Simulation summary

PBEsol predicts that Nb2Rh (Fmmm) has a density of states within about 0.2 eV of the Fermi energy of 0.983 states/eV per atom, an average vF of 4.354 10⁵ m/s, a VRH shear modulus G of 56.63 GPa, an E_Hill of 156.2 GPa, a Poisson's ratio νH in the Hill approximation of 0.379 and a polycrystalline longitudinal elastic wave velocity vl of 5.426 km s⁻¹.
PET-MAD-S 1.6 (machine-learned potential) predicts that ZrTa2SiC4 (P3m1) has a bulk modulus B0 of 190 GPa.
r2SCAN predicts that PtZn3 (I4/mmm) has a bulk modulus B0 of 151 GPa.
PBEsol gives Ca2SiSe4 (P2_1/m) a mean atomic volume of 24.7 A^3/atom.
LAK gives Nb2Co2In (P4/mbm) a density of states within about 0.2 eV of the Fermi energy of 0.694 states/eV per atom.
PBEsol gives AgPtAu6 (I4/mmm) (+0.75% biaxial strain in the (110) plane) a mean atomic volume of 16.9 A^3/atom.
WC predicts that ordered Hg0.25Zn0.75Se (I-42m) has a directionally averaged hole effective mass (harmonic mean) of 0.135 mₑ.
PBEsol gives V2WGe2 (P4/mbm) a bulk modulus B0 of 204 GPa.
optB88-vdW gives Ti4FeCu3 (P4/mmm) a density of states within about 0.2 eV of the Fermi energy of 1.024 states/eV per atom, a spin polarisation near the Fermi level of 7.12 % and a maximum site-projected spin moment of 0.686 μ_B.
PET-OMat-S (machine-learned potential) gives LaPdCuZn (R3m) (-1% biaxial strain in the (0001) plane) a mean atomic volume of 20.2 A^3/atom.
MACE-MPA-0 (machine-learned potential) gives ordered Ga0.5Al1.5NP (P3m1) a bulk modulus B0 of 99 GPa.
PBEsol+DMFT gives ordered Hf0.5Ti0.5O2 (Pm) a highest long-lived on-site d-electron moment in the paramagnetic (PM) phase of 0.000 μ_B and a largest instantaneous d-shell moment m_inst of 1.158 μ_B.
r2SCAN gives Ti3VC2P2 (P-3m1) (+3.6% uniaxial strain along [0001]) a strain averaged over the two transverse directions of -1.108 %.
r2SCAN predicts that MgCu5S5Se (P3m1) (+1.5% biaxial strain in the (0001) plane, other dimensions held) has an average distance from each atom to its closest neighbor of 2.285 Å, a min. Mg–1NN distance of 2.392 Å and a maximum first-shell Mg–neighbour separation r_max of 2.474 Å.
PET-OMat-S (machine-learned potential) gives In7NAs6 (R3m) a mean atomic volume of 27.6 A^3/atom.
HSE06 predicts that LaGa (Pm-3m) has a heat of formation of -0.64 eV/atom.
MACE-MPA-0 (machine-learned potential) gives Li5BiO5 (C2/m) a lowest q = 0 optical phonon frequency ν_opt (minus sign if imaginary) of 82.24 cm-1.
MACE-MPA-0 (machine-learned potential) predicts that Au3Cu2 (R-3m) has a bulk modulus B0 of 129 GPa.
vdW-DF-cx predicts that LiICl2 (P6_3/mmc) (at 2 GPa) has a mean atomic volume of 24.4 A^3/atom.
OFR2 predicts that TaCu (Cmcm) has a density of states within about 0.2 eV of the Fermi energy of 0.698 states/eV per atom and an average vF of 3.735 10⁵ m/s.
r2SCAN predicts that Ru3Ni2Al5 (P2/m) has a mean atomic volume of 12.7 A^3/atom.
HSE06 predicts that ZnGa2S2TeSe (P1) (+0.8% uniaxial strain along [001]) has an E_onset (α = 10 μm⁻¹) of 3.338 eV, a power reflection coefficient at 589 nm of 20.51 %, a refractive index n (λ = 589 nm) of 2.656, an extinction coefficient κ (λ = 589 nm) of 0.000, a refractive index n (λ = 193 nm) of 2.595 and an extinction coefficient κ (λ = 193 nm) of 1.909.
LDA predicts that Sb10Te3 (R-3m) (remark: doubtful: it includes the strain energy of another functional's geometry) has a heat of formation of -0.04 eV/atom.
PBEsol+DMFT gives TaMnIrRh (I-4m2) a highest long-lived on-site d-electron moment in the paramagnetic (PM) phase of 3.010 μ_B and a largest instantaneous d-shell moment m_inst of 3.315 μ_B.